| compound | symmetry | system | functional | remark | formation energy [eV] |
|---|---|---|---|---|---|
| CaMgCu intermetallic | P4/nmm, tetragonal | neutral Ca vacancy defect, 48 atoms per supercell, pure elements as reference | r²SCAN | - | 2.02 |
| SnAs (tin arsenide) | I4mm, tetragonal | neutral As vacancy defect, 32-site supercell, μ_Sn at the Sn-rich limit | optB86b-vdW | doubtful: it includes the strain energy of another functional's geometry | 0.69 |
| Ta3WRu2 intermetallic | P4/mmm, tetragonal | neutral Ru vacancy defect, 24 atoms per supercell, pure elements as reference | r²SCAN | - | 2.21 |
| Cu2 Mn1 Se4 Si1 | I-42m, tetragonal | neutral Cu vacancy defect, 32 atoms per supercell, pure elements as reference | MACE-MPA-0 (machine-learned potential) | - | 0.13 |
| BiCrF6 (bismuth chromium fluoride) | R-3, rhombohedral | neutral antisite Bi on the Cr sublattice, 32 atoms per supercell, pure elements as reference | r²SCAN-L | doubtful: it includes the strain energy of another functional's geometry | 1.91 |
| Mg1 Mn1 O6 Te1 | P312, trigonal | neutral Te self-interstitial, 27 atoms per supercell, pure elements as reference | HSE | not the ground state; doubtful: it includes the strain energy of another functional's geometry | 6.60 |
| BaPtSn3 intermetallic | I4mm, tetragonal | neutral Pt vacancy defect, 25 atoms per supercell, pure elements as reference | PET-MAD-S 1.6 (machine-learned potential) | - | 2.23 |
| BeO | P63/m | neutral He interstitial, 36-atom cell, Be-rich | PBEsol+D3(BJ) | doubtful: it includes the strain energy of another functional's geometry | 0.30 |
| inverse Heusler Fe2NiGa | - | neutral antisite Fe on the Ga sublattice, 32 atoms per supercell, pure elements as reference | SevenNet-l3i5 (machine-learned potential) | - | 0.35 |
| Au3Cu13 intermetallic | Amm2, orthorhombic | neutral B in an interstitial position, 32-site supercell, μ_Au at the Au-rich limit | GGA-PBEsol | - | 1.55 |
| Ba1 Ge1 Mg4 Si2 | P4/mmm, tetragonal | neutral antisite Mg on the Ge sublattice, 32 atoms per supercell, pure elements as reference | HSE | doubtful: it includes the strain energy of another functional's geometry | 2.56 |
| Cs2ZrBr5I | I4mm | neutral Li interstitial, 36-atom cell, from the pure elements | PET-OMat-S (machine-learned potential) | - | -0.98 |